Calculated properties

With HSE06 ΔSCF on r2SCAN+rVV10 geometries, we obtain for a surface C atom (bonded to 3 H, and to C of the adsorbate; 1.7 Å below the adsorbate-free surface's top heavy atom) beside reacted butanal (turned into C5H11O (with CH3 from the slab, on Si)) on non-crystalline SiO₂ carrying 4.1 Si-CH₃ terminations per nm² of surface (adsorption density 0.69 nm⁻²) (remark: its lab check passed, but had no case like this; one small patch, and a learned potential made the glass; other products may be lower) a binding energy E_b of the carbon 1s level with respect to the vacuum level of the surface without adsorbates (calibrated to one measured line) of 289.20 eV.